Simulation summary

HISS gives a regular Si-Si bond decorated with 2 Cl near the Si(001)/nitrided SiO2 interface (1.2 Å into the Si from interface 1) (remark: one site in one model; the defect moves or rebonds away from this site; not checked against measurements) a −ΔE for the capture of 2 free Cl atoms, with q = 0 before and after capture of 3.26 eV and a dissociation energy into 2 free Cl atoms, Fermi level at midgap of Si of 3.26 eV.